Simulation summary

crystal; system; method; remark; result
otherwise H-covered 4H-SiC(11-20); "reaction SiF4(g) → SiF3* + F* (dissociative adsorption; SiF3 goes to the C atom and F to the Si atom) at two bonded surface atoms (bare Si and bare C), 1.07 nm² cell"; ωB97M-V//r2SCAN+rVV10; not checked against measurements; "ΔE_ads before reaction (negative if bound) -0.40 eV; E(product) − E(separated reactants) -2.92 eV"
gas-phase dissociation InCpMe2 → InMe2 + Cp; -; r2SCAN-D4//ωB97X-D3(BJ); not checked against measurements; D_0 2.43 eV